Simulation summary

At the r2SCAN on r2SCAN+rVV10 geometries level, a C atom (in a molecule with no bond to the surface; bonded to 3 C) of intact adsorbed benzaldehyde on amorphous SiO2 with 4.1 OH groups/nm² (coverage 0.69 per nm²) (remark: one small patch, and a learned potential made the glass; the surface is metastable, as it has a lower form; at best metastable, as a reacted form is lower) shows a Bader charge on C in the ground state of 0.06 e, a Bader charge of C with the core hole (hole charge included) of -1.27 e and an adsorbate's uptake of Bader electrons in response to core ionisation (overstates the charge transfer) of 0.08.